Calculated properties

[DFT-PBEsol] Nb7Ir6 (R-3m), neutral Nb vacancy (8-fold site), 52-atom cell: electronic density of states near the Fermi level (within about 0.4 eV) = 0.850 states/eV per atom
[HISS] MnPt₂Ta (I4/mmm): electronic density of states near the Fermi level (within about 0.4 eV) = 0.351 states/eV per atom, near-EF spin polarization = -36.28 %, highest spin magnetic moment among all atomic sites = 4.101 μ_B
[DFT (LDA)] GeNi₂Pt₄Si₂ (Pm), Sb at the Si position (site 2 of 2), substitution level 1/8: electronic density of states near the Fermi level (within about 0.4 eV) = 0.271 states/eV per atom
[r2SCAN+SOC] Al₃Ir (P6₃/mmc), In at the Ir position, dopant: In, 25%: electronic density of states near the Fermi level (within about 0.4 eV) = 0.198 states/eV per atom
[HSE12s] AlIn₂Mg₉ (P4/mmm), neutral Al-on-In antisite defect, 48-site supercell: electronic density of states near the Fermi level (within about 0.4 eV) = 0.360 states/eV per atom
[DFT-r2SCAN] AlAu₄Pd (Amm2), Cd at the Pd position, substitution level 1/6: electronic density of states near the Fermi level (within about 0.4 eV) = 0.325 states/eV per atom
[DFT-PBEsol] Mn5Si3-type Si₃Y₅, Na at the Si position, dopant: Na, 16.7%: electronic density of states near the Fermi level (within about 0.4 eV) = 0.846 states/eV per atom
[DFT-r2SCAN] LaIrPdSb2 (Cmme), P substituting for Sb (4-fold site), 1 in 12: electronic density of states near the Fermi level (within about 0.4 eV) = 0.388 states/eV per atom
[DFT-r2SCAN] MgPd6Zn5 (Cmmm): electronic density of states near the Fermi level (within about 0.4 eV) = 0.251 states/eV per atom
[DFT-PBEsol] N₄Ti₂VZr (F222): electronic density of states near the Fermi level (within about 0.4 eV) = 0.513 states/eV per atom, highest spin magnetic moment among all atomic sites = 0.913 μ_B
[DFT-HSE06] HfZrGe2 (R-3m), neutral Ge vacancy, 52-atom cell: electronic density of states near the Fermi level (within about 0.4 eV) = 0.208 states/eV per atom
[rMS-RPBEl] ordered Sn₀.₅Ge₀.₅Si₂C₂ (Cm): electronic density of states near the Fermi level (within about 0.4 eV) = 0.087 states/eV per atom
[HISS] Ga₃Mg₃Ru₂ (P6̄2m), Ni at the Ru position, substitution level 1/6: electronic density of states near the Fermi level (within about 0.4 eV) = 0.335 states/eV per atom
[DFT-HSE06] Bi₃CuLa₅ (P6₃/mcm), Pd at the Cu position, substitution level 1/4: electronic density of states near the Fermi level (within about 0.4 eV) = 0.817 states/eV per atom
[DFT-r2SCAN] AlNiZr (P6̄2m), Sc at the Zr position, substitution level 1/9: electronic density of states near the Fermi level (within about 0.4 eV) = 0.501 states/eV per atom
[HSE03] YScPt4Al2 (P-6m2), neutral Pt vacancy (next to 3 Al, 4 Pt, 3 Sc and 1 Y), 32-atom cell: electronic density of states near the Fermi level (within about 0.4 eV) = 0.457 states/eV per atom
[MVS] Ir3PtAl4 (P4/mmm), neutral Ir vacancy (next to 8 Al, 5 Ir and 1 Pt), 32-atom cell: electronic density of states near the Fermi level (within about 0.4 eV) = 0.214 states/eV per atom
[TM] ordered PtSSe₀.₈Te₀.₂ (P3m1), neutral Se-site vacancy (site 4 of 4), 45-site supercell: electronic density of states near the Fermi level (within about 0.4 eV) = 0.284 states/eV per atom
[DFT (LDA)] Al₃CuLa₃Si₂ (P6̄2m): electronic density of states near the Fermi level (within about 0.4 eV) = 0.460 states/eV per atom
[TM] B20 nickel monosilicide (P2₁3), Pb at the Ni position, dopant: Pb, 6.25%: electronic density of states near the Fermi level (within about 0.4 eV) = 0.346 states/eV per atom
[DFT-HSE06] AlCa₂Rh₃ (R3̄m), neutral Al-on-Ca antisite defect, 24-site supercell: electronic density of states near the Fermi level (within about 0.4 eV) = 0.408 states/eV per atom
[r2SCAN+rVV10] Nb2Mo6CN7 (P3m1), P substituting for N (site 6 of 7), 14.3% P: electronic density of states near the Fermi level (within about 0.4 eV) = 0.351 states/eV per atom
[r2SCAN+SOC] ordered Cu₃In₀.₅Ga₀.₅ (P6̄m2): electronic density of states near the Fermi level (within about 0.4 eV) = 0.288 states/eV per atom
[DFT-HSE06] Al₃RuSc₃Sn₂ (P6̄2m), Lu at the Sc position, substitution level 1/9: electronic density of states near the Fermi level (within about 0.4 eV) = 0.195 states/eV per atom